When C3H3MnNaO6 in No. 198 is calculated with r2SCAN+U+rVV10, the mean Na Bader volume is 8.1 Å³, the mean Mn Bader volume is 10.4 Å³, the mean H Bader volume is 7.4 Å³, the mean C Bader volume is 6.4 Å³ and the mean O Bader volume is 16.7 Å³.
We ran r²SCAN on Fe3Pd4Cu in I4/mmm and found that its unscreened free-electron (Drude) plasma energy is 5.91 eV, its smallest principal value of unscreened ħω_p is 5.78 eV, its LSPR quality factor −ε′/ε″ (λ = 633 nm) is 0.26, its percentage of solar radiation absorbed by an opaque slab is 35 %, its T_lum (film thickness 10 nm) is 19 % and its width of the hyperbolic frequency range is 0.00 eV.